First-principles data

* cubic ScPt(111)/orthorhombic AlInN2(100) [wurtzite (11-20)] interface, lattice match 2: r2SCAN+rVV10 closest atomic contact across the interface 1.95 Å, dipole potential step across the interface -1.20 eV
* delafossite PtCoO2(01-12)/cubic ZrO2(110) interface, lattice match 3: r2SCAN+rVV10 closest atomic contact across the interface 1.84 Å, dipole potential step across the interface 1.12 eV
* hexagonal Ti(0001)/rhombohedral CsICl2(01-12) interface: r2SCAN+rVV10 closest atomic contact across the interface 2.43 Å, dipole potential step across the interface -0.799 eV
* hexagonal Mg(0001)/hexagonal Si3N4(11-20) interface, lattice match 3: r2SCAN+rVV10 closest atomic contact across the interface 1.98 Å, dipole potential step across the interface -4.04 eV
* cubic Ca(110)/α-CdP2(100) interface: r2SCAN+rVV10 closest atomic contact across the interface 2.76 Å, dipole potential step across the interface -0.475 eV
* P-3m1 ZrTe2(0001) on Fm-3m LiBr(100): r2SCAN+rVV10 closest atomic contact across the interface 3.66 Å, dipole potential step across the interface 0.187 eV
* L12 HfIr3(111)/rhombohedral MgTiO3(01-12) interface: r2SCAN+rVV10 closest atomic contact across the interface 2.01 Å, dipole potential step across the interface 0.812 eV
* rhombohedral NaHoS2(10-14)/kesterite Cu2ZnSnS4(001) interface: r2SCAN+rVV10 closest atomic contact across the interface 2.37 Å
* hexagonal ZrB2(10-11)/cubic RbH(100) interface: r2SCAN+rVV10 closest atomic contact across the interface 2.05 Å, dipole potential step across the interface 3.36 eV
* fluorite-type NiSi2(110)/cubic SiC2N4(110) interface: r2SCAN+rVV10 closest atomic contact across the interface 1.87 Å, dipole potential step across the interface 0.375 eV
* body-centered tetragonal In(001)/cubic ScPtSb(110) interface: r2SCAN+rVV10 closest atomic contact across the interface 2.77 Å, dipole potential step across the interface 0.0792 eV
* tetragonal CoPt(001)/orthorhombic LaFeO3(100) interface: r2SCAN+rVV10 closest atomic contact across the interface 1.91 Å, dipole potential step across the interface 0.346 eV
* cubic RhSi(110)/X1-La2SiO5(010) interface: r2SCAN+rVV10 closest atomic contact across the interface 1.70 Å, dipole potential step across the interface 1.82 eV
* fcc Au(111)/monoclinic AlNbO4(110) interface: r2SCAN+rVV10 closest atomic contact across the interface 2.45 Å, dipole potential step across the interface 0.193 eV
* orthorhombic FeAl6(001)/hexagonal WSe2(0001) interface: r2SCAN+rVV10 closest atomic contact across the interface 2.71 Å, dipole potential step across the interface 0.197 eV
* P6/mmm MgB2(0001) on P63/mmc CuScO2(11-22): r2SCAN+rVV10 closest atomic contact across the interface 1.40 Å, dipole potential step across the interface 1.76 eV
* Im-3m K(110) on Fm-3m K2S(111): r2SCAN+rVV10 closest atomic contact across the interface 3.38 Å, dipole potential step across the interface 1.63 eV
* tetragonal CdSnAs2(110)/cuprite Cu2O(110) interface: r2SCAN+rVV10 closest atomic contact across the interface 2.31 Å
* orthorhombic PtGe2(010)/hexagonal Si3N4(10-10) interface: r2SCAN+rVV10 closest atomic contact across the interface 1.93 Å, dipole potential step across the interface -1.03 eV
* orthorhombic NiGe(001)/rhombohedral MnTiO3(01-12) interface: r2SCAN+rVV10 closest atomic contact across the interface 1.87 Å, dipole potential step across the interface 0.503 eV
* trigonal ZrSe2(0001)/cubic Si(111) interface: r2SCAN+rVV10 closest atomic contact across the interface 2.37 Å
* hexagonal YGa2(10-11)/γ-AgI(110) interface: r2SCAN+rVV10 closest atomic contact across the interface 2.53 Å, dipole potential step across the interface -0.377 eV
* fcc Pd(100)/tetragonal LaCuOS(102) interface: r2SCAN+rVV10 closest atomic contact across the interface 2.05 Å, dipole potential step across the interface 1.28 eV
* antiperovskite Sr3BiN(110)/trigonal SiO2(10-10) interface: r2SCAN+rVV10 closest atomic contact across the interface 2.29 Å